Computed values

compound & space group & system & functional & remark & result \\
\hline
titanium carbide & Fm-3m & random substitution of carbon by chlorine, c = 12.0/100 per lattice site, or 24% relative to C sites only, static ions, directional average & r2SCAN + Kubo-Greenwood on PBEsol geometries & not checked against measurements & residual resistivity 136 μΩ cm; residual resistivity per defect concentration 11 μΩ cm per % of sites \\
hafnium silicate & I41/amd & point defect Cu_{Hf}, lowest-energy configuration for each charge state & HSE06 & not checked against measurements & relaxation volume (charge -1, Fermi level at the valence band top) -1.6 Å³; relaxation volume (charge -1, Fermi level at the conduction band bottom) -5.6 Å³ \\
GaN & P63mc & Si on N's site at the I2 stacking fault on (0001), charge -1 & HSE06 on r2SCAN geometries & not checked against measurements & segregation energy (on the site nearest the fault plane, negative if bound, from the side of the polar fault on which the guest's energy is lower) -0.055 eV; segregation energy (on the lowest site near the fault, negative if bound, from the side of the polar fault on which the guest's energy is lower) -0.079 eV \\
gas-phase ion-pair formation e⁻ + ZrF(NMe2) → ZrF⁺ + NMe2⁻ + e⁻ & - & - & PBE0-D3(BJ)//ωB97X-D3(BJ) & not checked against measurements; a ground state's spin is unsure & thermochemical threshold energy at 0 K 10.14 eV \\
Si(100)-(2×1), with one Cl on each dimer atom & - & etch step (*Ge)2SiCl2 → the surface without it + SiCl2(g) (SiCl2 leaving; once the site has reacted with 1 Cl2; Ge in place of three of the site's Si neighbours), 1.18 nm² cell & transition-state theory on rev-vdW-DF2//r2SCAN+rVV10 & r2SCAN+rVV10 missed its lab check on barriers; includes the strain of a crowded layer; the products lie above the transition state; the saddle may be that of another motion & log10 of the rate constant of crossing the barrier in s⁻¹ (25 °C) 3.5; log10 of the rate constant of crossing the barrier in s⁻¹ (250 °C) 8.2; log10 of the rate constant of crossing the barrier in s⁻¹ (600 °C) 10.7 \\
tetragonal (P42/nmc) HfO2 with Ta on 12.5% of the cation sites and N on 6.25% of the anion sites & - & stress-free, one quasi-random Hf28Ta4O60N4 cell & PBEsol & the same calculation in r2SCAN+rVV10 missed its lab check; the tetragonal cell is distorted, and is tetragonal only on average & mean static permittivity (at fixed strain) 32.7; lowest principal static permittivity (at fixed strain) 20.3; middle principal static permittivity (at fixed strain) 37.0; highest principal static permittivity (at fixed strain) 40.8 \\
amorphous InGaZnO4 generated with a cooling rate of 270 K/ps & - & Zn atom (with a share of the trapped electrons; neighbours O at 1.89, 1.94 and 2.07 Å; nearest metal In at 2.50 Å; 3.5 Å from the defect) at interstitial H (charge -1; as a hydroxyl; nearest metals Ga at 2.5 Å, Zn at 2.6 Å, Ga at 2.6 Å, In at 2.8 Å and Ga at 3.0 Å) & LAK on r2SCAN geometries & such values missed their lab check; a learned potential made the glass; metals trap two of the electrons, and in HSE06 such forms are almost never as stable as charge +1; includes a lasting rearrangement of the glass & quadrupole coupling C_Q of ⁶⁷Zn 22.7 MHz; field-gradient asymmetry η 0.17 \\
SiH3Cl/W(110), clean surface & - & coverage 0.88 per nm², reacted: split into SiH3 (on W) and Cl (on W), 1 Si-Cl bond opened & rev-vdW-DF2 & the same calculation in r2SCAN+rVV10 missed its lab check; other products may be lower & reactive adsorption energy from the gas (negative if exothermic) -3.41 eV \\